compound  symmetry  system  observed  theory  remark  result
quartz (silicon(IV) oxide)  P3<sub>1</sub>21, trigonal  (0001) surface, 5.4 Å thick film  SiO2 (amorphous): ionisation energy 9.4 eV  r2SCAN meta-GGA  -  IP 8.6 eV
Al4Se3S  P3m1  neutral Al interstitial, 32-atom cell, from the pure elements  -  DFT-LDA  doubtful: it includes the strain energy of another functional's geometry  defect formation enthalpy ΔH<sub>f</sub> 1.9 eV